Calculations on Te on As's site at the As core of the 90° Shockley partial in GaAs (F-43m) (Burgers vector 1/6⟨112⟩, line along ⟨110⟩, glide plane (111), core structure: glide set, with the double-period reconstruction, one defect per 16.0 Å of line) with HSE06 on r2SCAN geometries (remark: the same calculation in r2SCAN missed its lab check in Si; includes the potential of a charged line, which depends on the cell) yield a binding energy to the dislocation (positive = attractive) for a mid-gap Fermi level, charge state -1 at the core and +1 in the bulk of 0.21 eV and a binding energy to the dislocation in charge state +1 (positive = attractive) of -0.06 eV.